formula, space group, theory, electronic DOS in a window of about ±0.2 eV centered on the Fermi energy [states/eV per atom], spin polarization P close to the Fermi level [%], max. atomic spin moment ms [μ_B]
RuCoGeSi, P21, DFT (PBEsol), 0.518, -24.39, 0.688